First-principles data

SCAN0 gives orthorhombic In3AlSbP2As [Ima2, no. 46] (remark: doubtful: it includes the strain energy of another functional's geometry) a ΔE_mix vs. Amm2 In3AlP3As and Amm2 In3AlSb3As of 39.78 meV per atom.